DFT results

Within r2SCAN, an O atom (bonded to 1 In and 3 Zn; 3.94 Å from the defect) at an O vacancy holding two H (charge 0; as two H on metals; the missing O was bonded to 1 In, 1 Ga and 1 Zn; nearest metals Ga at 1.8 Å, Zn at 2.2 Å, In at 2.3 Å, Zn at 2.8 Å and Ga at 3.6 Å) in a-InGaZnO4 (remark: not checked against measurements; a learned potential made the glass; includes a lasting rearrangement of the glass; with the core hole its sign may differ) is found to have an initial-state ΔBE(O 1s) vs. the O mean in the defect-free film of -0.31 eV and an initial-state chemical shift of the O 1s XPS binding energy from the same atom's defect-free value of 0.16 eV.